Relaxed structures from a DFT study of these cases:
- an In vacancy with added H near the interface of amorphous HfO2 on amorphous In2O3
- an In vacancy near the interface of amorphous HfO2 on amorphous In2O3

They can include metastable forms and reference structures, such as a clean host or a free molecule. Learned potentials proposed many of the starting structures, and made any amorphous part.

A periodic cell (Hf40In51O158, charge -1), relaxed in HSE06:
249
Lattice="11 0 0 0 11 0 0 0 26.2338" pbc="T T T"
O 10.875 9.497 0.032
O 7.796 3.762 0.066
O 9.55 7.098 0.243
Hf 7.727 8.116 0.214
O 5.839 9.418 0.336
O 0.071 4.566 0.423
Hf 5.769 5.369 0.353
In 1.9 5.674 0.455
O 4.035 6.34 0.516
In 9.873 0.253 0.627
O 1.089 0.814 0.612
O 7.763 0.886 0.809
O 2.761 3.645 1.015
O 2.793 9.645 1.126
In 4.261 8.214 1.315
In 5.752 0.301 1.447
In 0.811 2.912 1.454
O 6.697 7.011 1.649
O 3.81 1.238 1.651
O 8.695 9.289 1.677
O 9.96 1.971 1.927
In 10.769 8.247 1.871
O 1.557 7.136 2.034
In 7.971 2.804 2.086
O 5.643 4.526 2.16
In 2.157 0.11 2.468
O 6.152 1.96 2.701
In 4.242 3.017 2.729
O 1.05 4.67 2.954
O 0.294 10.056 3.063
O 8.336 4.594 3.16
O 1.414 1.9 3.317
O 4.282 7.483 3.309
In 7.535 9.089 3.327
O 5.711 10.131 3.282
In 6.609 5.838 3.467
In 10.23 5.271 3.696
In 2.428 6.347 3.733
O 10.063 7.37 3.724
In 10.363 1.396 3.933
O 8.325 1.883 4.127
O 3.543 4.443 4.199
O 7.209 7.497 4.508
O 2.761 10.456 4.499
In 6.417 0.857 4.581
O 4.401 1.925 4.673
In 1.627 3.546 4.699
O 10.487 3.346 4.826
In 4.299 8.943 4.822
O 7.969 10.313 4.934
In 0.881 9.465 5.001
O 2.318 7.919 5.245
O 6.455 4.913 5.423
In 8.349 3.499 5.503
O 1.271 5.511 5.574
O 10.849 0.377 5.653
O 9.271 5.418 5.726
In 8.992 7.44 5.651
In 4.858 3.605 5.839
In 3.29 0.771 6.113
O 6.738 2.302 6.213
O 5.195 10.6 6.185
O 1.937 2.467 6.434
O 10.435 8.78 6.424
O 4.713 7.807 6.599
In 9.137 10.485 6.575
In 2.647 6.576 6.947
In 10.773 4.829 7.076
In 6.056 6.209 7.139
O 4.216 5.091 7.219
O 7.612 7.751 7.21
O 9.661 2.966 7.417
In 0.468 1.506 7.526
O 4.29 2.203 7.504
O 2.064 10.797 7.579
In 6.088 1.22 7.843
In 5.867 9.196 7.801
O 7.575 10.684 8.006
O 1.614 4.878 8.118
O 10.336 10.959 8.282
O 10.105 6.343 8.373
In 3.013 3.474 8.547
O 1.74 7.516 8.522
O 7.258 5.051 8.592
In 0.482 9.104 8.573
In 8.284 7.044 9.108
O 4.955 10.743 9.081
O 5.98 7.645 9.187
In 8.742 3.353 9.343
O 1.612 2.002 9.359
In 2.818 0.186 9.558
O 6.697 2.229 9.567
In 0.758 5.895 9.736
O 9.641 8.802 9.691
In 8.902 10.781 9.797
O 10.558 4.116 9.85
O 4.069 4.097 10.169
In 6.055 4.34 10.18
O 1.49 9.83 10.329
O 9.374 1.624 10.597
In 5.768 0.682 10.847
O 7.161 9.878 10.8
In 0.468 2.763 11.119
O 3.791 0.998 11.221
O 7.846 4.046 11.236
O 7.905 7.075 11.158
In 5.642 7.772 11.239
O 0.394 7.045 11.39
O 3.512 7.353 11.358
O 1.651 4.688 11.471
O 5.728 5.722 11.751
In 9.598 8.137 11.78
O 8.223 9.906 11.828
In 3.607 5.336 11.948
In 1.84 8.517 11.903
In 8.336 2.385 12.413
O 6.718 1.035 12.562
O 10.209 3.549 12.726
O 1.225 1.735 12.8
In 7.686 5.58 12.79
In 3.243 2.069 12.91
In 0.193 5.397 12.961
O 4.361 3.712 13.131
O 5.654 8.795 13.076
O 10.909 9.014 13.143
O 9.446 6.614 13.354
O 2.915 9.154 13.535
In 7.098 10.197 13.629
O 7.136 3.65 14.024
O 9.159 1.609 14.111
O 3.914 6.12 14.157
O 1.313 4.13 14.328
Hf 0.037 2.539 14.539
O 6.683 6.141 14.525
O 0.824 6.643 14.548
O 3.679 0.959 14.558
Hf 4.327 8.16 14.694
In 2.005 10.556 14.702
Hf 5.319 4.456 14.789
Hf 10.394 8.079 14.877
O 8.519 9.187 14.931
O 6.821 0.478 15.265
O 0.465 0.67 15.305
Hf 2.304 5.567 15.479
Hf 7.906 2.394 15.557
O 9.609 3.758 15.563
O 0.975 8.96 15.708
O 5.936 8.494 15.796
O 3.484 3.949 15.903
O 3.653 9.863 16.074
Hf 4.822 0.676 16.21
O 5.831 2.78 16.182
O 9.22 6.643 16.215
Hf 7.13 7.027 16.346
O 3.181 7.308 16.252
O 0.753 2.635 16.649
O 5.636 5.543 16.635
Hf 8.095 10.304 16.644
O 9.022 1.098 16.694
Hf 9.379 4.855 17.202
O 10.052 9.846 17.178
Hf 2.175 8.693 17.301
Hf 0.002 0.852 17.401
O 7.962 3.436 17.417
O 1.658 5.208 17.366
O 6.155 10.779 17.518
O 3.578 1.309 17.614
Hf 2.459 3.221 17.607
O 7.81 8.528 17.746
Hf 6.158 4.166 17.919
O 1.496 10.535 17.906
O 0.597 7.617 18.15
O 7.585 5.797 18.166
O 4.313 3.621 18.499
O 10.524 4.588 18.802
Hf 9.93 8.746 18.861
O 1.403 1.76 18.973
O 8.341 10.514 18.951
O 9.995 1.658 19.12
O 3.09 9.063 19.173
Hf 6.489 9.768 19.171
Hf 2.811 0.252 19.339
Hf 1.136 5.922 19.33
O 5.783 7.928 19.376
O 2.017 3.982 19.61
O 3.133 6.212 19.666
O 4.839 10.824 19.84
O 9.014 7.293 19.917
O 6.094 4.589 20.005
Hf 0.15 3.036 20.13
Hf 7.121 6.481 20.144
O 10.482 10.005 20.304
Hf 4.001 3.91 20.448
Hf 8.857 0.723 20.497
Hf 3.97 7.723 20.47
O 7.141 1.923 20.624
O 3.615 1.871 20.688
O 0.465 7.51 20.652
O 0.214 5.004 21.207
O 7.017 10.392 21.163
O 1.958 10.829 21.25
Hf 5.442 0.989 21.342
O 8.353 5.235 21.3
O 9.515 2.603 21.407
O 5.448 6.695 21.464
Hf 0.828 9.176 21.735
Hf 9.846 6.624 21.831
Hf 7.389 3.595 21.869
O 1.035 2.555 22.019
O 3.092 4.781 22.025
O 7.767 7.681 22.015
O 2.773 8.162 22.023
O 5.28 3.038 22.066
O 9.265 0.206 22.426
O 10.004 8.595 22.655
O 4.375 0.182 22.795
Hf 2.423 1.153 22.846
Hf 8 9.629 22.934
Hf 1.246 4.528 23.016
O 6.422 4.844 23.243
O 0.669 6.56 23.2
Hf 10.188 1.875 23.318
Hf 6.404 6.871 23.325
O 8.085 2.762 23.535
Hf 4.391 4.44 23.613
O 6.095 8.876 23.631
O 0.778 0.682 23.826
O 1.16 9.11 23.822
O 6.947 0.209 23.922
O 2.987 2.857 23.861
O 9.27 6.309 23.902
O 4.484 6.487 23.873
O 10.681 3.747 24.023
Hf 2.61 7.37 23.963
O 2.455 5.273 24.532
Hf 5.049 10.362 24.562
Hf 10.485 7.904 24.661
O 8.598 8.99 24.815
O 3.121 0.442 24.882
O 3.54 8.938 24.926
O 9.407 1.292 25.122
Hf 7.431 1.777 25.168
In 9.432 4.855 25.431
O 6.852 6.611 25.367
O 5.003 3.878 25.482
O 1.317 7.44 25.61
Hf 1.797 10.081 25.588
O 5.466 1.153 25.698
In 3.574 2.239 25.899

A periodic cell (Hf40In51O158, charge -2, net moment 1 μB), relaxed in HSE06:
249
Lattice="11 0 0 0 11 0 0 0 26.2338" pbc="T T T"
O 10.906 9.524 0.065
Hf 7.723 8.186 0.236
Hf 5.468 5.623 0.291
O 9.515 7.204 0.303
O 5.831 9.532 0.256
O 10.996 4.571 0.401
In 9.851 0.267 0.613
O 1.079 0.876 0.579
O 3.8 6.586 0.599
O 7.76 0.877 0.727
In 1.744 5.751 0.727
O 2.719 3.729 0.999
O 2.804 9.729 1.134
In 5.751 0.425 1.373
In 0.773 2.928 1.42
In 4.355 8.398 1.514
O 3.797 1.343 1.595
O 6.439 7.28 1.656
O 8.676 9.365 1.703
O 9.923 1.983 1.895
In 7.976 2.913 2.018
In 10.708 8.396 1.975
O 5.556 4.73 2.068
O 1.472 7.305 2.193
In 2.146 0.193 2.467
O 6.129 2.119 2.593
In 4.204 3.181 2.654
O 1.005 4.781 2.862
O 8.296 4.793 2.933
O 0.247 10.201 3.142
O 5.689 10.253 3.156
O 1.372 1.984 3.293
In 6.584 5.968 3.419
In 7.496 9.238 3.363
O 4.225 7.681 3.487
In 10.167 5.342 3.626
O 9.999 7.432 3.748
In 10.295 1.452 3.92
In 2.393 6.554 3.88
O 8.269 2.075 4.068
O 3.481 4.64 4.149
In 6.354 1.03 4.504
O 7.2 7.608 4.497
O 2.722 10.588 4.478
O 4.317 2.166 4.56
In 1.595 3.666 4.636
O 10.453 3.445 4.73
O 7.963 10.515 4.893
In 4.291 9.133 5.013
In 0.884 9.679 5.138
O 6.435 5.072 5.383
O 2.301 8.094 5.438
In 8.341 3.57 5.57
O 1.262 5.624 5.582
O 10.705 0.486 5.687
O 9.262 5.465 5.711
In 8.982 7.492 5.653
In 4.815 3.803 5.779
In 3.228 0.985 6.032
O 5.136 10.915 5.982
O 6.679 2.45 6.164
O 1.802 2.599 6.409
O 10.399 8.867 6.45
In 9.022 10.523 6.644
O 4.784 8.09 6.779
In 10.794 4.877 7.059
In 6.045 6.358 7.143
In 2.606 6.711 7.071
O 4.193 5.282 7.176
O 7.683 7.798 7.254
O 4.237 2.406 7.392
O 9.668 3.028 7.389
O 1.938 10.916 7.42
In 0.362 1.518 7.524
In 5.986 1.281 7.722
O 7.457 10.757 7.987
O 1.608 4.992 8.159
In 5.945 9.211 8.23
O 10.168 6.386 8.36
O 10.189 10.981 8.383
In 2.963 3.546 8.536
O 7.36 4.955 8.57
In 0.295 9.104 8.584
O 1.715 7.628 8.674
O 4.702 10.891 8.818
In 8.318 6.949 9.122
O 6.01 7.299 9.14
O 1.554 2.077 9.329
In 8.713 3.308 9.333
In 2.704 0.261 9.431
O 6.601 2.226 9.506
O 9.559 8.711 9.709
In 0.712 5.933 9.816
O 10.508 4.167 9.887
In 6.062 4.338 10.134
In 8.71 10.64 10.059
O 4.059 4.093 10.16
O 6.623 9.72 10.329
O 1.413 9.921 10.274
O 9.343 1.637 10.575
In 5.685 0.581 10.702
In 0.397 2.777 11.125
O 3.725 0.9 11.176
O 7.956 7.06 11.193
O 3.695 7.315 11.204
In 5.814 7.78 11.21
O 7.825 3.997 11.266
O 1.64 4.773 11.514
O 0.485 7.186 11.486
In 2.118 8.521 11.575
O 5.772 5.686 11.752
In 3.664 5.318 11.941
In 9.642 8.148 11.891
O 8.877 10.033 12.093
O 6.758 0.916 12.38
In 8.325 2.314 12.404
O 1.228 1.749 12.773
O 10.209 3.559 12.774
In 7.729 5.542 12.755
In 3.268 1.991 12.856
O 4.375 3.642 13.122
In 0.216 5.424 13.055
O 5.731 8.739 13.098
O 9.473 6.586 13.383
O 2.891 9.057 13.407
In 7.291 10.133 13.418
O 10.958 9.066 13.46
O 9.213 1.543 14.095
O 7.133 3.413 14.077
O 3.901 6.068 14.106
O 1.326 4.106 14.358
O 3.686 0.877 14.513
Hf 0.067 2.495 14.513
O 6.724 5.926 14.532
Hf 4.349 8.094 14.606
In 2.008 10.455 14.599
Hf 5.372 4.283 14.787
O 0.764 6.598 14.756
O 8.508 8.99 14.903
O 6.888 0.31 15.186
O 0.54 0.624 15.299
Hf 10.362 8.025 15.281
Hf 2.353 5.511 15.499
Hf 7.956 2.203 15.574
O 9.627 3.615 15.626
O 5.906 8.301 15.756
O 1.11 8.945 15.766
O 3.531 3.854 15.907
O 3.699 9.774 16.005
Hf 4.865 0.584 16.156
O 5.854 2.607 16.207
O 9.197 6.492 16.305
O 3.254 7.218 16.255
Hf 7.087 6.87 16.356
Hf 8.076 10.092 16.588
O 9.129 0.833 16.67
O 0.821 2.574 16.669
O 5.667 5.358 16.662
O 9.97 9.266 17.022
Hf 9.367 4.706 17.26
Hf 2.321 8.646 17.3
Hf 0.11 0.824 17.371
O 1.771 5.105 17.4
O 7.987 3.236 17.472
O 6.196 10.729 17.495
O 3.589 1.139 17.584
Hf 2.545 3.146 17.615
O 7.563 8.398 17.706
Hf 6.207 4.005 17.967
O 0.74 7.511 18.126
O 1.383 10.385 18.066
O 7.592 5.638 18.231
O 4.392 3.406 18.557
O 10.597 4.501 18.787
O 8.482 10.323 18.881
O 1.505 1.705 18.975
Hf 10.127 8.646 18.959
O 10.076 1.589 19.066
Hf 6.549 9.678 19.131
O 3.218 9.053 19.183
Hf 1.229 5.854 19.319
Hf 2.899 0.176 19.387
O 5.807 7.871 19.494
O 2.12 3.921 19.632
O 3.166 6.254 19.649
O 9.04 7.261 19.889
O 4.952 10.779 19.916
Hf 0.231 2.969 20.11
O 6.115 4.494 20.071
Hf 7.138 6.418 20.18
Hf 8.948 0.613 20.435
O 10.518 9.989 20.384
Hf 4.08 3.703 20.508
O 7.215 1.824 20.62
O 0.456 7.539 20.609
Hf 4.007 7.691 20.553
O 3.653 1.735 20.818
O 7.157 10.27 21.09
O 0.285 4.984 21.174
O 9.598 2.517 21.349
O 8.414 5.182 21.3
O 1.974 10.745 21.253
Hf 5.622 0.805 21.52
O 5.468 6.644 21.566
Hf 7.443 3.52 21.835
Hf 9.887 6.587 21.841
Hf 0.867 9.136 21.82
O 1.099 2.513 21.994
O 3.199 4.729 21.99
O 7.814 7.622 22.015
O 5.38 2.892 22.137
O 2.768 8.072 22.104
O 9.294 0.167 22.401
O 10.012 8.555 22.69
Hf 2.506 1.111 22.813
O 4.287 10.973 22.755
Hf 8.037 9.589 22.9
Hf 1.316 4.501 22.988
O 6.476 4.794 23.236
O 0.651 6.514 23.191
Hf 10.257 1.812 23.263
Hf 6.502 6.817 23.385
O 8.221 2.778 23.499
O 6.807 0.316 23.57
Hf 4.44 4.425 23.618
O 6.162 8.846 23.656
O 0.84 0.6 23.78
O 3.037 2.837 23.836
O 9.227 6.293 23.923
O 1.149 9.036 23.905
O 10.767 3.682 23.986
O 4.597 6.447 24.092
Hf 2.619 7.318 24.08
O 2.51 5.248 24.46
Hf 5.045 10.331 24.558
Hf 10.466 7.885 24.73
O 8.588 9.046 24.83
O 3.158 0.474 24.887
O 3.516 8.959 24.927
O 9.413 1.15 25.017
Hf 7.476 1.769 25.093
In 9.43 4.734 25.31
O 6.898 6.602 25.45
O 4.965 3.955 25.535
O 5.506 1.188 25.583
O 1.246 7.312 25.646
Hf 1.809 10.145 25.584
In 3.573 2.291 25.884
O 7.92 3.566 26.168

A periodic cell (Hf40In51O158, charge -3), relaxed in HSE06:
249
Lattice="11 0 0 0 11 0 0 0 26.2338" pbc="T T T"
O 10.893 9.519 0.058
Hf 7.717 8.182 0.236
Hf 5.51 5.572 0.321
O 9.515 7.199 0.307
O 5.822 9.513 0.257
O 0.01 4.572 0.393
In 9.848 0.259 0.604
O 1.079 0.854 0.577
In 1.778 5.736 0.625
O 3.845 6.543 0.607
O 7.75 0.877 0.731
O 2.723 3.708 0.992
O 2.808 9.692 1.128
In 5.746 0.394 1.377
In 0.775 2.925 1.43
In 4.369 8.368 1.509
O 3.789 1.31 1.594
O 6.477 7.243 1.676
O 8.665 9.354 1.707
O 9.928 1.969 1.886
In 7.969 2.873 2.026
In 10.7 8.346 1.958
O 5.575 4.68 2.092
O 1.46 7.236 2.15
In 2.141 0.152 2.46
O 6.119 2.079 2.604
In 4.2 3.133 2.66
O 1.006 4.72 2.869
O 8.309 4.741 2.954
O 0.246 10.148 3.12
O 5.694 10.198 3.147
O 1.371 1.936 3.285
In 6.603 5.921 3.437
In 7.502 9.175 3.374
O 4.231 7.623 3.468
In 10.184 5.308 3.644
O 9.987 7.398 3.747
In 2.389 6.48 3.826
In 10.299 1.402 3.909
O 8.267 2 4.051
O 3.483 4.581 4.143
In 6.342 0.962 4.502
O 7.2 7.558 4.525
O 2.714 10.527 4.472
O 4.304 2.097 4.559
In 1.594 3.606 4.637
O 10.45 3.384 4.723
O 7.938 10.454 4.913
In 4.28 9.063 5.007
In 0.87 9.604 5.115
O 6.444 4.999 5.381
O 2.294 8.022 5.378
In 8.33 3.508 5.54
O 1.233 5.563 5.544
O 10.7 0.413 5.664
O 9.257 5.403 5.698
In 8.98 7.426 5.69
In 4.822 3.729 5.77
In 3.224 0.903 6.043
O 5.128 10.841 5.978
O 6.677 2.372 6.153
O 1.799 2.506 6.384
O 10.389 8.811 6.437
In 9.017 10.46 6.646
O 4.761 8.017 6.777
In 2.607 6.629 6.999
In 10.774 4.784 7.057
O 4.198 5.213 7.145
In 6.038 6.289 7.159
O 9.632 2.933 7.328
O 7.651 7.747 7.276
O 4.237 2.342 7.378
O 1.926 10.816 7.429
In 0.367 1.442 7.498
In 5.982 1.214 7.721
O 7.454 10.682 8.022
O 1.633 4.901 8.085
O 10.142 6.334 8.303
In 5.895 9.124 8.266
O 10.198 10.926 8.363
In 2.983 3.473 8.544
O 7.359 4.912 8.53
O 1.706 7.547 8.571
In 0.333 9.055 8.593
O 4.679 10.843 8.798
In 8.314 6.901 9.134
O 5.964 7.204 9.179
O 1.584 1.977 9.289
In 8.702 3.254 9.274
In 2.689 0.13 9.47
O 6.596 2.185 9.49
O 10.553 4.071 9.707
In 0.742 5.878 9.716
O 9.55 8.677 9.655
In 8.677 10.604 9.99
O 4.094 4.095 10.124
In 6.088 4.346 10.128
O 6.506 9.631 10.338
O 1.438 9.773 10.324
O 9.331 1.592 10.502
In 5.667 0.536 10.694
In 0.425 2.703 11.002
O 3.72 0.902 11.158
O 7.868 4.003 11.206
O 7.973 7.044 11.2
In 5.756 7.769 11.281
O 1.675 4.653 11.408
O 0.424 7.021 11.376
O 3.595 7.329 11.36
O 5.776 5.668 11.777
In 9.683 8.177 11.822
In 3.657 5.301 11.9
In 1.925 8.476 11.911
O 8.794 10.016 11.99
In 8.324 2.279 12.321
O 6.734 0.914 12.358
O 10.247 3.487 12.598
O 1.247 1.7 12.694
In 7.774 5.533 12.74
In 3.282 1.977 12.853
In 0.25 5.33 12.914
O 4.296 3.681 13.145
O 5.852 8.69 13.219
O 0.17 8.919 13.22
O 9.548 6.578 13.365
In 7.361 10.173 13.443
O 3.067 9.064 13.549
O 7.091 3.445 13.937
O 9.212 1.465 14
O 4.064 6.071 14.208
O 1.326 4.053 14.341
Hf 0.087 2.42 14.359
O 3.752 0.898 14.525
O 0.972 6.57 14.476
O 6.883 5.942 14.557
In 2.113 10.416 14.721
Hf 5.422 4.375 14.758
Hf 4.505 8.095 14.762
Hf 10.519 7.98 14.865
O 8.684 9.073 14.967
O 6.911 0.365 15.17
O 9.638 3.664 15.176
O 0.745 0.746 15.379
Hf 2.404 5.529 15.439
Hf 8.006 2.357 15.486
O 1.052 8.89 15.789
O 3.507 3.884 15.943
O 6.063 8.217 15.962
O 3.777 9.783 16.086
Hf 4.926 0.657 16.153
O 5.976 2.659 16.251
O 9.492 6.421 16.289
O 3.229 7.223 16.308
Hf 7.34 6.805 16.419
O 9.079 1.06 16.644
O 5.736 5.35 16.585
Hf 8.161 10.227 16.594
O 0.509 2.802 16.761
Hf 10.133 4.546 16.882
O 8.233 3.668 17.221
O 1.425 5.169 17.243
O 10.136 9.887 17.235
Hf 0.059 0.798 17.397
Hf 2.269 8.631 17.369
O 6.189 10.665 17.429
O 3.632 1.306 17.564
Hf 2.535 3.18 17.616
O 8.002 8.444 17.741
Hf 6.348 4.1 17.943
O 1.591 10.5 17.929
O 0.643 7.627 18.218
O 7.318 5.892 18.318
O 4.395 3.626 18.499
Hf 9.919 8.681 18.847
O 1.496 1.752 18.919
O 10.527 4.522 18.893
O 8.325 10.527 18.898
O 10.085 1.577 19.114
Hf 6.496 9.76 19.147
O 3.23 9.111 19.209
Hf 2.911 0.235 19.349
Hf 1.104 5.911 19.367
O 3.064 6.346 19.55
O 5.818 7.952 19.508
O 2.1 3.996 19.564
O 4.966 10.906 19.864
O 9.018 7.263 19.988
Hf 0.205 3.004 20.103
O 6.165 4.444 20.123
Hf 7.113 6.446 20.225
O 10.428 9.945 20.326
Hf 8.924 0.651 20.468
Hf 4.094 3.752 20.469
Hf 3.976 7.702 20.518
O 7.2 1.852 20.642
O 0.471 7.488 20.707
O 3.644 1.805 20.784
O 7.096 10.29 21.135
O 0.279 4.987 21.223
O 1.927 10.796 21.199
O 9.575 2.547 21.371
O 8.4 5.204 21.361
Hf 5.607 0.854 21.538
O 5.422 6.652 21.546
Hf 7.424 3.552 21.847
Hf 0.816 9.163 21.77
Hf 9.867 6.596 21.867
O 1.089 2.536 21.988
O 3.186 4.75 21.972
O 7.775 7.656 22.082
O 2.76 8.114 22.07
O 5.357 2.904 22.178
O 9.289 0.168 22.42
O 9.996 8.57 22.699
O 4.257 10.99 22.736
Hf 2.466 1.125 22.794
Hf 8.013 9.599 22.916
Hf 1.307 4.497 23.005
O 0.651 6.515 23.242
Hf 10.232 1.833 23.271
O 6.445 4.821 23.251
Hf 6.439 6.843 23.392
O 8.201 2.803 23.527
O 6.781 0.347 23.585
Hf 4.419 4.428 23.613
O 6.133 8.871 23.679
O 0.815 0.626 23.769
O 3.001 2.85 23.832
O 1.138 9.065 23.865
O 10.758 3.687 24.004
O 9.237 6.305 23.958
O 4.539 6.466 24.038
Hf 2.596 7.34 24.027
O 2.49 5.257 24.497
Hf 5.016 10.349 24.55
Hf 10.467 7.897 24.722
O 8.577 9.059 24.844
O 3.13 0.47 24.878
O 3.507 8.962 24.904
O 9.392 1.167 25.027
Hf 7.454 1.781 25.1
In 9.421 4.74 25.326
O 6.866 6.612 25.445
O 4.957 3.947 25.527
O 5.484 1.185 25.6
O 1.275 7.387 25.645
Hf 1.803 10.113 25.584
In 3.554 2.275 25.879
O 7.89 3.591 26.191

A periodic cell (Hf40In51O158, charge +3, net moment 2 μB), relaxed in HSE06:
249
Lattice="11 0 0 0 11 0 0 0 26.2338" pbc="T T T"
O 10.872 9.467 0.049
Hf 7.707 8.122 0.223
Hf 5.536 5.485 0.317
O 9.508 7.162 0.328
O 5.811 9.46 0.289
O 1.097 0.768 0.549
O 10.978 4.511 0.487
In 1.827 5.591 0.517
In 9.79 0.182 0.572
O 3.844 6.429 0.611
O 7.739 0.834 0.71
O 2.715 3.613 0.975
In 0.782 2.761 1.246
O 2.716 9.565 1.178
In 5.777 0.328 1.395
In 4.346 8.289 1.404
O 3.831 1.238 1.602
O 6.472 7.176 1.655
O 8.625 9.335 1.712
O 9.94 1.893 1.841
In 10.638 8.379 1.919
In 8.002 2.83 1.998
O 5.606 4.591 2.084
O 1.479 7.244 2.127
In 2.172 0.139 2.444
O 6.179 2.014 2.618
In 4.252 3.042 2.676
O 8.352 4.701 2.94
O 1.157 5.112 2.875
O 0.261 10.181 3.105
O 1.429 2.021 3.198
O 5.693 10.204 3.276
In 6.643 5.871 3.376
O 4.238 7.604 3.413
In 7.485 9.149 3.391
In 10.198 5.36 3.553
O 10.05 7.453 3.732
In 10.387 1.419 3.856
In 2.506 6.477 3.892
O 8.359 1.988 4.074
O 3.564 4.473 4.163
In 6.453 0.961 4.52
O 7.223 7.495 4.505
O 2.751 10.567 4.483
O 4.458 1.976 4.63
O 10.534 3.464 4.59
In 1.638 3.649 4.608
In 4.29 9.071 4.911
O 7.936 10.4 4.984
In 0.889 9.614 5.053
O 6.503 4.924 5.321
O 2.327 8.065 5.38
In 8.43 3.55 5.49
O 1.399 5.578 5.617
In 9.036 7.504 5.645
O 10.799 0.506 5.661
O 9.331 5.472 5.665
In 4.871 3.673 5.794
In 3.29 0.899 6.072
O 6.796 2.364 6.178
O 5.184 10.663 6.225
O 1.925 2.582 6.37
O 10.437 8.894 6.442
In 9.111 10.583 6.633
O 4.747 7.873 6.699
In 6.161 6.269 6.941
In 10.863 4.982 7.045
In 2.733 6.694 7.059
O 4.303 5.17 7.208
O 7.62 7.828 7.171
O 9.742 3.127 7.386
In 0.464 1.613 7.491
O 4.297 2.289 7.471
O 2.039 10.911 7.508
In 6.119 1.301 7.781
In 5.902 9.301 7.838
O 7.591 10.766 8.141
O 1.667 5.027 8.188
O 10.325 0.08 8.323
O 10.161 6.475 8.322
In 3.063 3.602 8.523
In 0.478 9.213 8.509
O 7.285 5.225 8.555
O 1.793 7.654 8.628
In 8.326 7.16 9.088
O 4.966 10.922 9.1
O 1.609 2.157 9.33
In 8.794 3.474 9.326
O 6.292 8.043 9.398
In 2.819 0.351 9.45
O 6.731 2.411 9.46
O 9.692 8.834 9.655
In 0.749 6.077 9.765
O 10.534 4.341 9.948
In 8.957 10.838 9.933
In 6.11 4.495 10.126
O 4.139 4.078 10.2
O 1.546 9.968 10.237
O 9.473 1.772 10.587
In 5.66 1.066 10.742
In 0.473 2.912 11.1
O 3.703 1.078 11.214
O 7.857 4.085 11.237
O 8.037 6.98 11.205
O 3.691 7.298 11.175
In 5.774 7.767 11.332
O 1.668 4.864 11.503
O 0.477 7.299 11.515
In 2.19 8.591 11.579
O 8.343 9.934 11.71
O 5.798 5.731 11.816
In 9.567 8.242 11.76
In 3.677 5.338 11.954
O 6.781 1.063 12.361
In 8.398 2.437 12.391
O 10.192 3.705 12.781
In 7.783 5.564 12.825
O 1.248 2.048 12.873
In 3.278 2.085 12.934
In 0.189 5.559 12.9
O 0.512 10.069 12.98
O 4.398 3.716 13.142
O 5.705 8.815 13.108
O 2.939 9.061 13.44
O 10.563 9.305 13.412
In 7.199 10.251 13.408
O 9.555 6.77 13.495
O 7.166 3.53 14.047
O 9.252 1.628 14.08
O 3.948 6.117 14.168
O 3.747 0.894 14.499
Hf 0.034 2.617 14.542
O 1.061 4.579 14.494
O 6.777 6.016 14.591
In 2.084 10.532 14.627
Hf 4.332 8.142 14.681
Hf 5.389 4.364 14.798
O 0.994 7.2 14.915
O 8.365 9.075 14.853
O 6.871 0.4 15.172
O 0.549 0.65 15.291
Hf 10.039 8.025 15.273
O 1.062 8.524 15.517
Hf 7.941 2.288 15.57
O 9.565 3.685 15.649
Hf 2.433 5.548 15.601
O 3.477 3.865 15.865
O 5.872 8.379 15.864
O 3.579 9.803 16.023
Hf 4.857 0.658 16.188
O 5.837 2.666 16.173
O 9.158 6.533 16.336
O 3.272 7.281 16.329
Hf 7.002 6.904 16.443
O 9.107 0.908 16.629
O 0.799 2.643 16.612
Hf 8.029 10.202 16.587
O 5.593 5.388 16.679
O 9.985 9.368 16.883
Hf 0.098 0.872 17.341
Hf 9.311 4.72 17.323
O 1.78 5.148 17.446
Hf 2.283 8.616 17.434
O 7.944 3.245 17.497
O 6.157 10.723 17.475
O 3.594 1.202 17.594
Hf 2.499 3.166 17.66
O 7.719 8.424 17.725
O 1.429 10.412 17.848
Hf 6.166 4.03 17.994
O 7.547 5.654 18.231
O 0.652 7.56 18.157
O 4.343 3.46 18.551
O 10.578 4.495 18.795
Hf 9.915 8.638 18.847
O 8.432 10.395 18.812
O 1.474 1.704 18.919
O 10.061 1.585 19.058
Hf 6.517 9.676 19.138
O 3.182 9.062 19.175
Hf 2.889 0.192 19.383
Hf 1.181 5.861 19.387
O 5.8 7.85 19.417
O 3.115 6.291 19.643
O 2.085 3.913 19.659
O 9.006 7.223 19.895
O 4.926 10.746 19.912
Hf 0.197 2.954 20.134
O 6.086 4.474 20.081
Hf 7.11 6.4 20.227
O 10.459 9.904 20.277
Hf 8.925 0.607 20.423
Hf 4.053 3.679 20.526
O 7.188 1.788 20.615
Hf 4.005 7.688 20.558
O 0.451 7.442 20.672
O 3.628 1.706 20.786
O 7.153 10.219 21.064
O 0.247 4.917 21.206
O 1.913 10.734 21.192
O 8.402 5.133 21.28
O 9.566 2.482 21.355
Hf 5.611 0.772 21.539
O 5.448 6.659 21.54
Hf 7.428 3.485 21.835
Hf 0.814 9.103 21.773
Hf 9.872 6.529 21.857
O 1.071 2.466 21.995
O 3.176 4.708 22.01
O 7.793 7.56 22.033
O 5.349 2.848 22.142
O 2.748 8.076 22.077
O 9.3 0.108 22.37
O 9.994 8.505 22.68
O 4.245 10.918 22.735
Hf 2.465 1.057 22.808
Hf 8.033 9.541 22.89
Hf 1.3 4.433 23.015
O 6.442 4.771 23.203
O 0.653 6.445 23.219
Hf 10.232 1.759 23.263
Hf 6.45 6.79 23.397
O 6.77 0.299 23.517
O 8.207 2.763 23.508
Hf 4.43 4.364 23.621
O 6.152 8.818 23.657
O 0.811 0.545 23.775
O 3.01 2.782 23.828
O 9.245 6.231 23.947
O 1.132 8.986 23.875
O 10.781 3.603 24.047
O 4.541 6.4 24.027
Hf 2.596 7.28 24.029
O 2.476 5.189 24.53
Hf 5.016 10.287 24.531
Hf 10.46 7.827 24.717
O 8.574 8.989 24.822
O 3.136 0.394 24.886
O 3.512 8.883 24.945
O 9.367 1.093 24.997
Hf 7.441 1.736 25.075
In 9.429 4.669 25.327
O 6.873 6.549 25.437
O 4.985 3.864 25.519
O 5.496 1.099 25.586
Hf 1.792 10.05 25.572
O 1.261 7.3 25.656
In 3.599 2.199 25.864
O 7.887 3.538 26.178
